the gas-phase dissociation ZnMe(dmp) → Zn(dmp) + CH3, dmp: 3-dimethylaminopropyl by PBE0-D3(BJ)//ωB97X-D3(BJ) (remark: not checked against measurements) -> bond dissociation energy (BDE) at 0 K 3.07 eV
SiH4/Ta(110), clean surface, coverage 0.81 per nm², reacted: split into SiH (on Ta) and 3 × H (on Ta), 3 Si-H bonds opened by vdW-DF2 -> length of the shortest adsorbate-to-surface Si-Ta bond 2.59 Å
amorphous Si3N4 with 4.3 NH2 and 4.3 NH per nm², reaction N-H* + SiPh(OMe)3 → N-SiPh(OMe)2* + MeOH (SiPh(OMe)3 = trimethoxy(phenyl)silane), 1.16 nm² cell by optB88-vdW//r²SCAN+rVV10 (remark: not checked against measurements; its edge-sharing tetrahedra may be unusually reactive; one patch of a glass that a learned potential made; the slab has a lower form) -> adsorbed-product state energy with respect to the isolated reactants -0.77 eV, ΔEr for non-interacting reactants going to non-interacting products -0.50 eV, gaseous product desorption energy 0.27 eV
GaP (gallium phosphide), phosphorus self-interstitial, charge 0, spin 1/2, about Cs symmetry, nucleus: P with 1 P at 2.10 Å and 3 Ga at 2.31 to 2.41 Å, 2.1 Å from the atom with the most spin by r²SCAN on HSE06 geometries -> spin-up minus spin-down electron count in the atom's Voronoi cell 0.135 electrons
polar orthorhombic (Pca21) ZrO2 with Lu on 6.25% of the cation sites and compensating vacancies on 1.56% of the O sites, (111) film at 0% biaxial strain, one quasi-random Zr30Lu2O63 cell, single domain, axis 1 the long one and 3 along the polarization as counted from fluorite by DFT-r2SCAN (remark: not checked against measurements) -> C11 343 GPa, C22 377 GPa, C33 378 GPa, C23 127 GPa, C13 105 GPa, C12 137 GPa
bare α-Al2O3(0001), Cl atom (in Cl2Hf; bonded to Hf, and to Al of the surface; one of 2 alike) of the adsorbed product of the step HfCl3* → HfCl2* + Cl* (earlier: HfCl4 dissociates at its bond to Cl), coverage 0.73 per nm² by r²SCAN on r²SCAN+rVV10 geometries (remark: the product may have lower forms) -> Cl Bader charge (ground state) -0.71 e, net Bader charge of the core-ionized chlorine atom, core-hole charge included 0.04 e, Bader electrons gained by the adsorbate upon core-hole creation (overestimates the charge transfer) 0.24, CLS_max − CLS_min for Cl 2p3/2 over like atoms (initial state) 0.06 eV
reaction 2 MoOCl3(g) + 2 SiH4(g) → Mo(s) + MoO2Cl2(g) + 2 SiCl2(g) + 4 H2(g) by r²SCAN+rVV10//rev-vdW-DF2 (remark: this method missed its lab check, putting depositions too far uphill) -> ΔE_rxn (electronic) 0.80 eV, free energy change of the reaction at 200 °C, 1 bar of each gas -0.92 eV, free energy change of the reaction at 300 °C, 1 bar of each gas -1.23 eV, free energy change of the reaction at 400 °C, 1 bar of each gas -1.56 eV
bare GaN(10-10) surface, reaction NH3(g) → NH2* + H* (dissociative adsorption; NH2 goes to the Ga atom and H to the N atom) at two top atoms that surface each other across a trough (bare Ga and bare N), surface cell area 1.32 nm² by transition-state theory on HSE06-D3(BJ)//r²SCAN+rVV10 (remark: r2SCAN+rVV10 missed its lab check on barriers) -> log10 k_ads→TS (k in s⁻¹) at 700 °C 12.4, log10 k_ads→TS (k in s⁻¹) at 900 °C 12.5, log10 k_ads→TS (k in s⁻¹) at 1100 °C 12.6
amorphous indium-zinc oxide (1:5 In:Zn), Zn atom (bonded to 4 O; 3.51 Å from the defect) at an O vacancy holding one H (charge -1; as H on metal; the missing O was bonded to 4 Zn; nearest metals Zn at 1.8 Å, Zn at 1.9 Å, Zn at 2.2 Å, Zn at 2.8 Å and Zn at 3.4 Å) by LAK on r²SCAN geometries (remark: such values missed their lab check; a learned potential made the glass; it may ionize in a larger cell; metals trap two of the electrons, and in HSE06 such forms are almost never as stable as charge +1) -> C_Q(⁶⁷Zn) 15.6 MHz
gaseous Ga(Me-amd), name: (N,N'-dimethylacetamidinato)gallium by ωB97M-V without VV10//ωB97X-D3(BJ) (remark: not checked against measurements) -> mean static electronic polarisability 15.6 Å³
CuAl2 (copper dialuminide) in I4/mcm, No. 140, silicon diffusion via vacancies, substitutional on the Al site, paired with V_Al by DFT-r2SCAN -> Bader charge on Si in the most stable configuration -0.72 e, magnetic moment of Si in the lowest-energy state 0.0 μ_B, ΔV_rel (ground state) -5.5 Å³, shortest Si–Cu interatomic distance in the most stable configuration 2.47 Å, shortest Si–Al interatomic distance in the most stable configuration 2.59 Å
NbAl3 in I4/mmm, H migration by the interstitial mechanism, at the highest saddle for diffusion within the (001) plane, H next to 2 Al and 1 Nb by DFT-r2SCAN -> d_min(H-Al) 1.74 Å, d_min(H-Nb) 1.84 Å, separation of the hydrogen atom from the closest ideal H-neighboring aluminum lattice site 1.51 Å, jump length of H 1.32 Å
amorphous SiO2 with 4.1 OH per nm², bis(ethylcyclopentadienyl)ruthenium adsorbed on a full inhibitor layer of acetylacetone (enol) (bound by Hacac → C5H7O2* + H*; 0.7 per nm²), 1.45 nm² cell by transition-state theory on optB88-vdW//r²SCAN+rVV10 (remark: not checked against measurements; one patch of a glass that a learned potential made; the slab has a lower form; with estimated vibrations) -> Arrhenius activation energy Ea,des for desorption of the intact molecule, T = 250 °C 1.24 eV, log10[k_des,mol (s⁻¹)] at 150 °C 3.5, log10[k_des,mol (s⁻¹)] at 250 °C 6.3, log10[k_des,mol (s⁻¹)] at 350 °C 8.2
amorphous silicon nitride with excess silicon and 13 at.% incorporated H (SiN:H, simulated as Si52N56H16), reaction Si-H + H2O → Si-OH + H2 of one molecule with one Si-H bond, a single 1.48 Å bond taken as typical, Si under attack has 1 Si–H and 3 Si–N bonds, leaving H is bonded to 1 Si by PBE0-D3(BJ) on r²SCAN+rVV10 geometries (remark: not checked against measurements; the glass is a bond-switching model) -> energy of the unreacted molecule adjacent to the bond vs. the isolated molecule and guest-free glass -0.51 eV
the gas-phase dissociation Zn(NH2) → Zn + NH2 by r²SCAN-D4//ωB97X-D3(BJ) (remark: not checked against measurements) -> bond dissociation energy (BDE) at 0 K 1.13 eV
amorphous In-Ga-Zn-O (In:Ga:Zn = 1:3:6), H atom (neighbours Ga at 1.63 Å (which has 3 O), Zn at 1.74 Å (3 O); nearest O at 2.73 and 2.82 Å) at an O vacancy holding one H (charge +1; as H on metal; the missing O was bonded to 1 Ga and 2 Zn; nearest metals Ga at 1.8 Å, Zn at 1.9 Å, Zn at 2.3 Å, Zn at 2.6 Å and Ga at 3.3 Å) by DFT-r2SCAN (remark: such values missed their lab check, which had only other elements; a learned potential made the glass) -> C_Q (e²qQ/h) of ²H 0.077 MHz, EFG tensor asymmetry 0.37
monoclinic hafnium oxide, oxygen self-interstitial, charge -1, spin 1/2, about C1 symmetry, nucleus: O with 2 O at 2.03 to 2.30 Å and 3 Hf at 2.10 to 2.35 Å, part of the defect and with the most spin by DD-PBE0 on HSE06 geometries (remark: this charge is never the stable one) -> isotropic ¹⁷O HFCC -52.3 MHz, axial component of the ¹⁷O hyperfine tensor, (A∥ − A_iso)/2 -96.7 MHz, eQV_zz/h at the ¹⁷O nucleus -8.71 MHz, spin-up minus spin-down electron count in the atom's Voronoi cell 0.594 electrons
SiH2Br(ads) → SiHBr(ads) + H(ads) on tetragonal MoSi2(110) (Mo/Si termination) by harmonic transition-state theory on r²SCAN+rVV10//rev-vdW-DF2 (remark: the same calculation in rev-vdW-DF2 missed its lab check on barriers; a lower path, on which other bonds change too, may exist; further bonds break past the saddle) -> log10 of the forward rate constant in s⁻¹ at 200 °C 6.8, log10 of the forward rate constant in s⁻¹ at 300 °C 7.8, log10 of the forward rate constant in s⁻¹ at 400 °C 8.5, log10 of the site-normalized backward rate constant in s⁻¹ at unit coverages, 300 °C 6.5
amorphous gallium-zinc oxide (1:1 Ga:Zn), hydroxyl's O at interstitial H (charge +1) by DFT-r2SCAN (remark: such values missed their lab check; a learned potential made the glass; some sites include a lasting rearrangement of the glass) -> site-averaged magnitude of C_Q for ¹⁷O (7 sites) 5.71 MHz, 7-site minimum of the magnitude of C_Q = eQV_zz/h for O-17 4.23 MHz, maximum absolute nuclear quadrupole coupling constant C_Q of oxygen-17 among 7 sites 7.25 MHz, variability (1 SD) in the magnitude of the ¹⁷O QCC (C_Q) across 7 sites 1.05 MHz
5-layer stack of WS2 in AbA BcB CaC AcA CaC stacking, sites labeled bottom to top, uppercase for anions and lowercase for cations by DFT (LDA) (remark: not checked against measurements) -> interlayer distance between the facing atomic planes of layers 1 and 2 from the bottom 2.936 Å, interlayer distance between the facing atomic planes of layers 2 and 3 from the bottom 2.940 Å, interlayer distance between the facing atomic planes of layers 3 and 4 from the bottom 2.952 Å, interlayer distance between the facing atomic planes of layers 4 and 5 from the bottom 2.949 Å
Ru2Al3 in I4/mmm, No. 139, interstitial fluorine, F2 partial pressure of 1 bar, provided no compound precipitates by PBEsol on rescaled r²SCAN geometries (remark: not checked against measurements) -> log₁₀ ceq (dissolved F atoms per host atom, T = 400 °C) -2.4, log₁₀ ceq (dissolved F atoms per host atom, T = 800 °C) -2.8
GaAs (gallium arsenide) in F-43m, No. 216, Ti_Ga at the (111) intrinsic stacking fault, charge state +1, relative to its bulk site on the lower-energy side of the polar fault by PBEsol on rescaled r²SCAN geometries (VASP) (remark: not checked against measurements; uncertain by about 0.005 eV from the potential step across the fault) -> site energy at 0.4 Å from the fault center toward the cation face (hexagonal stacking) -0.117 eV, segregation energy E_seg (negative if favourable) in locally hexagonal stacking, 2.9 Å from the fault centre on the anion-face side -0.088 eV
amorphous In-Ga-Zn oxide (In:Ga:Zn = 5:1:6), In atom (bonded to 5 O; 3.85 Å from the defect) at interstitial H (charge -1; as a hydroxyl; nearest metals Zn at 2.1 Å, In at 2.4 Å, Zn at 2.5 Å, Zn at 2.6 Å and Zn at 2.9 Å) by DFT-r2SCAN (remark: such values missed their lab check, which had only other elements; a learned potential made the glass; the structure isn't a minimum in HSE06; it may ionize in a larger cell; metals trap two of the electrons, and in HSE06 such forms are almost never as stable as charge +1; includes a lasting rearrangement of the glass) -> ¹¹⁵In quadrupolar coupling constant C_Q 107 MHz, EFG tensor asymmetry 0.78
W5Si3 (pentatungsten trisilicide) in I4/mcm, No. 140, Si excess of 0.2 at.% by PBEsol + dilute-defect thermodynamics (remark: the same calculation in r2SCAN missed its lab check on diffusion in compounds; a lower path may exist) -> effective activation energy for Si-vacancy-mediated diffusion in the basal plane at 300 °C (formation + migration) 7.57 eV, Ea = E_f + Em for diffusion in the ab plane mediated by Si antisite-vacancy pairs at 300 °C, effective value 4.31 eV, Ea = E_f + Em for diffusion in the ab plane mediated by W antisite-vacancy pairs at 300 °C, effective value 9.21 eV, in-plane (basal) effective diffusion activation energy for interstitial W at 300 °C, sum of formation and migration energies 7.61 eV